Compound, Symmetry, Case, Functional, Remark, Hole effective mass (harmonic mean over directions) [m₀]
triclinic C2Cl16Si6, "P-1, no. 2", at p = 4.5 GPa, rVV10, doubtful, 2.408
C6H12N2O8, P-1, at 2 GPa, rVV10, doubtful, 4.081